{"formula": "Lu2TaO4(AsO4)", "sg": "I-4", "xc": "r²SCAN", "theoretical band gap [eV]": 4.9}